DFT results

crystal; system; method; theoretical E_gap [eV]
ZrSnS2Se2; sheet, +1% uniaxial strain along a shortest lattice vector; HSE03; 0.26